First-principles data

Q: What does MACE-MPA-0 (machine-learned potential) give for the barium bismuth oxide Ba$_{3}$Bi$_{2}$O$_{7}$ in I4/mmm (+1% (001) biaxial strain)?
A: The average volume per atom is 18.7 Å3/atom.

Q: What does r2SCAN give for the vanadium gallium boride V$_{2}$GaB in P6$_{3}$/mmc?
A: The average volume per atom is 12.3 Å3/atom.

Task: estimate the BEEF-vdW result for intermetallic Ta$_{5}$W in P$\bar{3}$m1.
Answer: average volume per atom 17.9 Å3/atom

Q: What does PBEsol give for the strontium magnesium silicide SrMgSi$_{4}$ in P6/mmm?
A: The average volume per atom is 19.1 Å3/atom.

Q: What does r2SCAN give for Hf$_{4}$CO in Cmmm?
A: The average volume per atom is 15.8 Å3/atom.

Task: estimate the PBEsol result for intermetallic AuCuCoSn in Ama2.
Answer: average volume per atom 14.7 Å3/atom

Task: estimate the MACE-MPA-0 (machine-learned potential) result for the cobalt nickel telluride Co$_{5}$NiTe$_{8}$ in F$\bar{4}$3m.
Answer: average volume per atom 21.2 Å3/atom

Task: estimate the r2SCAN result for Cd5HgSe4Te2 in P3m1.
Answer: average volume per atom 31.1 Å3/atom